* amorphous form of InGaZnO4, O atom (neighbours Zn at 1.89 Å (which has 4 O), Ga at 1.92 Å (4 O), Ga at 2.09 Å (6 O), In at 2.18 Å (6 O)), quenched, defect-free, sample ID 6, 1 eV broadening applied, energy calibrant: measured ZnO peak: r²SCAN with half a core hole (remark: such values missed their lab check; a learned potential made the glass) E_onset (O K-edge, σ = 0.25 Mb) 532.91 eV, O K-edge XAS centroid (528–548 eV) 539.06 eV, energy position of peak 1 of 4 in the O K-edge X-ray absorption near-edge structure 535.1 eV, energy of the 2nd of 4 peaks in the O K-edge XANES 538.5 eV, E_peak (O K-edge absorption, peak 3 of 4) 541.1 eV, E_peak (O K-edge XAS, peak 4 of 4) 546.2 eV
* non-crystalline In-Zn oxide of metal composition In:Zn = 1:3, random O atom, defect-free: r²SCAN with a full core hole (remark: such values missed their lab check; a learned potential made the glass) mean of 32 site-resolved O K-edge NEXAFS onsets (threshold of 0.25 Mb, spectra broadened by 1 eV and calibrated to the experimental peak of ZnO) 531.87 eV, O K-edge onset (σ = 0.25 Mb, 1 eV broadening, calibrated to expt. ZnO peak, min. of 32 sites) 531.15 eV, O K-edge XANES onset energy (maximum across 32 sites, 0.25 Mb cross-section criterion, 1 eV broadening, energy scale aligned with the measured ZnO peak) 532.41 eV, standard deviation (1σ) of the O K-edge absorption onset over 32 sites 0.29 eV, mean O K-edge absorption threshold energy over the 6 sites coordinated to 2 In and 2 Zn (defined at 0.25 Mb, 1 eV broadening, energy axis calibrated on the measured ZnO peak) 531.84 eV, mean O K-edge absorption threshold energy over the 3 sites coordinated to 3 In and 1 Zn (defined at 0.25 Mb, 1 eV broadening, energy axis calibrated on the measured ZnO peak) 531.73 eV
* non-crystalline In-Ga oxide of metal composition In:Ga = 3:1, O atom (neighbours Ga at 1.86 Å (which has 4 O), Ga at 1.92 Å (5 O), In at 2.14 Å (6 O)), quenched, defect-free, sample ID 2, 1 eV broadening applied, energy calibrant: measured ZnO peak: r²SCAN with half a core hole (remark: such values missed their lab check; a learned potential made the glass) E_onset (O K-edge, σ = 0.25 Mb) 531.86 eV, O K-edge XAS centroid (528–548 eV) 539.50 eV, energy position of peak 1 of 5 in the O K-edge X-ray absorption near-edge structure 533.8 eV, energy of the 2nd of 5 peaks in the O K-edge XANES 539.0 eV, E_peak (O K-edge absorption, peak 3 of 5) 541.6 eV, E_peak (O K-edge XAS, peak 4 of 5) 544.1 eV
* amorphous In2O3, O atom (neighbours In at 2.08 Å (which has 5 O), In at 2.14 Å (6 O), In at 2.18 Å (6 O), In at 2.41 Å (6 O)), defect-free, quenched sample 1, 1 eV broadening, energy scale calibrated to ZnO's measured peak: LAK with a full core hole on r²SCAN geometries (remark: such values missed their lab check; a learned potential made the glass) E_onset (O K-edge, σ = 0.25 Mb) 531.89 eV, O K-edge XAS centroid (528–548 eV) 537.61 eV, energy position of peak 1 of 2 in the O K-edge X-ray absorption near-edge structure 534.0 eV, energy of the 2nd of 2 peaks in the O K-edge XANES 538.7 eV
* amorphous In-Ga-Zn oxide (In:Ga:Zn = 1:3:6), O atom (neighbours Ga at 1.85 Å (which has 4 O), Zn at 1.90 Å (4 O), Ga at 1.90 Å (4 O)), defect-free, quenched sample 4, 1 eV broadening, energy scale calibrated to ZnO's measured peak: r²SCAN with half a core hole (remark: such values missed their lab check; a learned potential made the glass) E_onset (O K-edge, σ = 0.25 Mb) 532.63 eV, O K-edge XAS centroid (528–548 eV) 539.18 eV, photon energy hν of the single maximum in the O K-edge photoabsorption cross-section 536.8 eV
* amorphous In-Ga-Zn oxide (In:Ga:Zn = 3:1:1), O atom (neighbours Ga at 1.88 Å (which has 4 O), In at 2.10 Å (4 O), In at 2.12 Å (5 O); 2.56 Å from the defect) at an O vacancy (charge +2; the missing O was bonded to 3 In; nearest metals In at 2.6 Å, In at 2.6 Å, In at 2.7 Å, In at 3.1 Å and In at 3.5 Å), 1 eV broadening, energy scale calibrated to ZnO's measured peak: r²SCAN with a full core hole (remark: such values missed their lab check; a learned potential made the glass) E_onset (O K-edge, σ = 0.25 Mb) 531.71 eV, O K-edge XAS centroid (528–548 eV) 538.28 eV, energy position of peak 1 of 4 in the O K-edge X-ray absorption near-edge structure 533.1 eV, energy of the 2nd of 4 peaks in the O K-edge XANES 539.9 eV, E_peak (O K-edge absorption, peak 3 of 4) 542.1 eV, E_peak (O K-edge XAS, peak 4 of 4) 545.3 eV
* amorphous In-Ga-Zn-O (In:Ga:Zn = 10:1:1), O atom (of a hydroxyl; neighbours In at 2.16 Å (which has 6 O), In at 2.16 Å (6 O), Zn at 2.39 Å (5 O); H at 0.985 Å; 0.98 Å from the defect) at interstitial H (charge +1; as a hydroxyl; nearest metals Zn at 2.2 Å, In at 2.5 Å, In at 2.6 Å, In at 2.7 Å and In at 2.9 Å), convolved with a 1 eV broadening function, energies calibrated on the observed peak of ZnO: LAK with a full core hole on r²SCAN geometries (remark: such values missed their lab check; a learned potential made the glass) E_onset (O K-edge, σ = 0.25 Mb) 533.38 eV, O K-edge XAS centroid (528–548 eV) 539.34 eV, energy position of peak 1 of 2 in the O K-edge X-ray absorption near-edge structure 537.9 eV, energy of the 2nd of 2 peaks in the O K-edge XANES 540.4 eV
* non-crystalline In-Zn oxide of metal composition In:Zn = 1:1, O atom (neighbours Zn at 1.85 Å (which has 3 O), In at 2.09 Å (5 O), Zn at 2.10 Å (4 O), Zn at 2.22 Å (4 O); 2.76 Å from the defect) at an O vacancy (charge 0; the missing O was bonded to 2 In and 3 Zn; nearest metals Zn at 1.7 Å, In at 2.0 Å, Zn at 2.2 Å, Zn at 2.6 Å and In at 2.6 Å), convolved with a 1 eV broadening function, energies calibrated on the observed peak of ZnO: r²SCAN with half a core hole (remark: such values missed their lab check; a learned potential made the glass) E_onset (O K-edge, σ = 0.25 Mb) 531.36 eV, O K-edge XAS centroid (528–548 eV) 538.46 eV, energy position of peak 1 of 3 in the O K-edge X-ray absorption near-edge structure 534.2 eV, energy of the 2nd of 3 peaks in the O K-edge XANES 537.6 eV, E_peak (O K-edge absorption, peak 3 of 3) 546.2 eV
* amorphous In-Ga-Zn-O (In:Ga:Zn = 1:3:2), O atom (neighbours Ga at 1.83 Å (which has 4 O), Ga at 1.87 Å (5 O), Ga at 1.96 Å (5 O)), quenched, defect-free, sample ID 1, 1 eV broadening applied, energy calibrant: measured ZnO peak: r²SCAN with a full core hole (remark: such values missed their lab check; a learned potential made the glass) E_onset (O K-edge, σ = 0.25 Mb) 532.77 eV, O K-edge XAS centroid (528–548 eV) 539.21 eV, energy position of peak 1 of 2 in the O K-edge X-ray absorption near-edge structure 534.8 eV, energy of the 2nd of 2 peaks in the O K-edge XANES 539.7 eV
* amorphous In-Ga-Zn-O (In:Ga:Zn = 4:2:3), O atom (neighbours Ga at 1.88 Å (which has 4 O), In at 2.05 Å (5 O), In at 2.06 Å (5 O); 2.43 Å from the defect) at an O vacancy (charge 0; the missing O was bonded to 3 In and 1 Zn; nearest metals Zn at 1.8 Å, In at 2.1 Å, In at 2.6 Å, In at 2.7 Å and Ga at 3.1 Å), convolved with a 1 eV broadening function, energies calibrated on the observed peak of ZnO: r²SCAN with half a core hole (remark: such values missed their lab check; a learned potential made the glass) E_onset (O K-edge, σ = 0.25 Mb) 531.21 eV, O K-edge XAS centroid (528–548 eV) 538.75 eV, energy position of peak 1 of 5 in the O K-edge X-ray absorption near-edge structure 532.8 eV, energy of the 2nd of 5 peaks in the O K-edge XANES 534.9 eV, E_peak (O K-edge absorption, peak 3 of 5) 537.0 eV, E_peak (O K-edge XAS, peak 4 of 5) 539.3 eV
* amorphous In-Ga-Zn-O (In:Ga:Zn = 2:1:1), O atom (neighbours Zn at 2.00 Å (which has 5 O), Zn at 2.03 Å (4 O), In at 2.11 Å (5 O), In at 2.19 Å (5 O)), quenched, defect-free, sample ID 4, 1 eV broadening applied, energy calibrant: measured ZnO peak: r²SCAN with half a core hole (remark: such values missed their lab check; a learned potential made the glass) E_onset (O K-edge, σ = 0.25 Mb) 531.18 eV, O K-edge XAS centroid (528–548 eV) 538.80 eV, energy position of peak 1 of 5 in the O K-edge X-ray absorption near-edge structure 533.3 eV, energy of the 2nd of 5 peaks in the O K-edge XANES 534.9 eV, E_peak (O K-edge absorption, peak 3 of 5) 539.6 eV, E_peak (O K-edge XAS, peak 4 of 5) 541.1 eV
* amorphous In-Ga-Zn-O (In:Ga:Zn = 3:1:2), O atom (neighbours Ga at 1.84 Å (which has 4 O), Zn at 1.96 Å (4 O), In at 2.16 Å (6 O)), quenched structure 1 without defects, reorganized into a lower-energy form, spectrum broadened by 1 eV, energy scale aligned using the measured ZnO peak: r²SCAN with a full core hole (remark: such values missed their lab check; a learned potential made the glass) E_onset (O K-edge, σ = 0.25 Mb) 531.78 eV, O K-edge XAS centroid (528–548 eV) 538.53 eV, energy position of peak 1 of 3 in the O K-edge X-ray absorption near-edge structure 533.1 eV, energy of the 2nd of 3 peaks in the O K-edge XANES 537.4 eV, E_peak (O K-edge absorption, peak 3 of 3) 546.2 eV